vdW-DF-C09 predicts that tetragonal LaIrPdSb<sub>2</sub> (lanthanum iridium palladium antimonide) (space group P4/nmm, tetragonal) has an electronic density of states near the Fermi level (within about 0.2 eV) of 0.409 states/eV per atom. PET-OMAD-S (machine-learned potential) predicts that rhombohedral Al<sub>2</sub>Ga<sub>3</sub>N<sub>4</sub>P (space group R3m, rhombohedral) has a lowest zone-center optical phonon frequency (negative if imaginary) of 71.11 1/cm. PBEsol predicts that In6AlSb7 (space group R3m) (+1.5% uniaxial strain along [1-100]) has a volume per atom of 34 Å³ per atom. LDA gives GaSbAl4N2P4 (space group Cm) a m<sub>h</sub>* (harmonic average over directions) of 0.811 m0. r²SCAN predicts that tetragonal zircon BiVO4 (space group I41/amd) (+1.6% biaxial strain in the (100) plane) (remark: doubtful) has a m<sub>e</sub>* of 1.29 m0. PBEsol predicts that SrNdPd2As2 (space group Imm2) has a density of 7.568 g/cm3, an average nearest-neighbor distance of 2.694 Å, a unit cell dimension a of 4.262 Å, a b lattice parameter of 16.45 Å, a c of 7.441 Å and an average Nd-site bond length (12 nearest neighbors) of 3.202 Å. HSE06 gives monoclinic Mg<sub>2</sub>Ta<sub>2</sub>O<sub>7</sub> (magnesium tantalum oxide) (space group C2/m, monoclinic) (under uniaxial strain of -1.5% in the [100] direction, other dimensions fixed) a calculated band gap of 5.4 eV. PBEsol predicts that hexagonal Ir-Pb-Ga compound Ir<sub>2</sub>PbGa<sub>2</sub> (space group P6<sub>3</sub>/mmc, hexagonal) has an electronic density of states near the Fermi level (within about 0.2 eV) of 0.393 states/eV per atom, a shear modulus (VRH average) of 34.85 GPa, an E<sub>VRH</sub> of 96.22 GPa, a C<sub>11</sub> of 151.2 GPa, a C<sub>12</sub> of 114.6 GPa and a C<sub>13</sub> of 122.8 GPa. MACE-MPA-0 (machine-learned potential) predicts that monoclinic BePb<sub>3</sub>SSe<sub>3</sub> (space group Cm, monoclinic) has a shear modulus (VRH average) of 8.50 GPa, an E<sub>VRH</sub> of 22.43 GPa, a Hill-averaged Poisson ratio of 0.319, a longitudinal acoustic velocity (polycrystalline average) of 2.216 km s⁻¹, a transverse acoustic velocity v<sub>T</sub> in polycrystalline form of 1.143 km s⁻¹ and a Debye temperature (elastic) of 124.4 K. PBEsol+SOC predicts that rhombohedral Hf-Zn-Ga compound HfZn<sub>3</sub>Ga<sub>3</sub> (space group R-3m, rhombohedral) (ε<sub>biax</sub> = -1.5% in the (0001) plane) has an electronic density of states near the Fermi level (within about 0.2 eV) of 0.259 states/eV per atom. vdW-DF-cx predicts that C4H4Cl2 (space group P-1) (at 6 GPa) (remark: doubtful) has a m<sub>h</sub>* (harmonic average over directions) of 1.815 m0. N12 predicts that trigonal ordered Mg<sub>0.5</sub>Cd<sub>0.5</sub>BeTe<sub>2</sub> (space group P3m1, trigonal) has a formation enthalpy of -0.3 eV/atom. PBEsol gives trigonal TlNiGaF<sub>6</sub> (thallium nickel gallium fluoride) (space group P312, trigonal) (remark: doubtful) a m<sub>h</sub>* (harmonic average over directions) of 6.820 m0. WC gives cubic W-Mn-Fe-Al compound WMnFeAl (space group F-43m, cubic) an electronic density of states near the Fermi level (within about 0.2 eV) of 0.262 states/eV per atom and an avg. Fermi velocity v<sub>F</sub> of 2.197 10⁵ m/s. LDA predicts that Mg2GeO4 (space group C2/m) has a formation enthalpy of -2.6 eV/atom. rMS-RPBEl gives MnNi6Ga (space group P4/mmm) (-0.8% uniaxial strain along [001]) a calculated band gap of 0.0 eV. RPA@r2SCAN gives orthorhombic TlAuSe (thallium gold selenide) (space group Cmcm, orthorhombic) a formation enthalpy of -0.2 eV/atom. PBEsol+DMFT gives tetragonal TaMoN (tantalum molybdenum nitride) (space group P4/nmm, tetragonal) (-2% uniaxial deformation along [001]) a largest screened d-shell local moment in the paramagnetic phase of 0.019 μ_B, a largest instantaneous d-shell magnetic moment of 1.707 μ_B and a mass enhancement m*/m of 1.050. PBEsol predicts that trigonal InGeP (space group P3m1, trigonal) (ε<sub>biax</sub> = +1.5% in the (0001) plane) has a total energy per atom referenced to zero strain of 4.417 meV per atom and an average in-plane stress (σ<sub>xx</sub> + σ<sub>yy</sub>)/2 (tensile > 0) of 1.983 GPa. PBEsol predicts that TiMo5Ge2 (space group P-4m2) (at 12 GPa) has an electronic density of states near the Fermi level (within about 0.2 eV) of 0.436 states/eV per atom. rVV10 predicts that monoclinic C<sub>12</sub>H<sub>6</sub>N<sub>2</sub>O<sub>2</sub>S (space group P2<sub>1</sub>/c, monoclinic) (at 2 GPa) (remark: doubtful: the cell isn't fully relaxed) has a m<sub>e</sub>* of 3.71 m0. HSE06 predicts that tetragonal Rh-Co-Ni-Al compound RhCo<sub>3</sub>Ni<sub>2</sub>Al<sub>6</sub> (space group I4/mmm, tetragonal) has a net magnetization of 0.3 Bohr magnetons per atom. PBEsol predicts that cubic Zr<sub>4</sub>C (zirconium carbide) (space group Pm-3m, cubic) has a Hill-averaged Poisson ratio of 0.305, a longitudinal acoustic velocity (polycrystalline average) of 5.742 km s⁻¹, a transverse acoustic velocity v<sub>T</sub> in polycrystalline form of 3.042 km s⁻¹ and a Debye temperature (elastic) of 378.2 K. PBEsol gives Sr2CdZnO2S2 (space group P3m1) a m<sub>h</sub>* (harmonic average over directions) of 0.553 m0, a shear modulus (VRH average) of 28.83 GPa, an E<sub>VRH</sub> of 75.60 GPa, a C<sub>11</sub> of 111.8 GPa and a C<sub>12</sub> of 52.53 GPa. MACE-MPA-0 (machine-learned potential) gives BaCa3Pd6Cu2 (space group R3m) a lowest zone-center optical phonon frequency (negative if imaginary) of 57.72 1/cm. BEEF-vdW gives rhombohedral Sn<sub>3</sub>MgC<sub>4</sub>N<sub>8</sub> (space group R-3m, rhombohedral) a lowest zone-center optical phonon frequency (negative if imaginary) of -126.2 1/cm. TASK predicts that CBrAs (space group R3m) (-0.5% biaxial strain in the (0001) plane) has a m<sub>e</sub>* of 2.64 m0. r²SCAN predicts that rhombohedral Pb<sub>3</sub>CdSe<sub>2</sub>Te<sub>2</sub> (space group R3m, rhombohedral) has a volume per atom of 30 Å³ per atom. r2SCAN+rVV10 predicts that monoclinic ordered TaCoSi<sub>0.5</sub>Ge<sub>0.5</sub> (space group Pm, monoclinic) has an electronic density of states near the Fermi level (within about 0.2 eV) of 0.678 states/eV per atom. HSE06 predicts that tetragonal Zr<sub>4</sub>NO (space group I4<sub>1</sub>md, tetragonal) (-3% uniaxial deformation along [001]) has a calculated band gap of 0.0 eV. r²SCAN gives Mn5FePt2Ni8 (space group P-1) (-3% biaxial strain in the (001) plane, other dimensions held) (remark: doubtful) a total energy per atom referenced to zero strain of 32.13 meV per atom and an average in-plane stress (σ<sub>xx</sub> + σ<sub>yy</sub>)/2 (tensile > 0) of -14.91 GPa. PBEsol gives orthorhombic ordered Ga<sub>0.75</sub>Al<sub>0.25</sub>P<sub>0.75</sub>As<sub>0.25</sub> (space group Pmm2, orthorhombic) a shear modulus (VRH average) of 48.72 GPa, an E<sub>VRH</sub> of 121.8 GPa, a Hill-averaged Poisson ratio of 0.250, a Vickers hardness predicted by an empirical model of 7.357 GPa and a longitudinal acoustic velocity (polycrystalline average) of 6.021 km s⁻¹.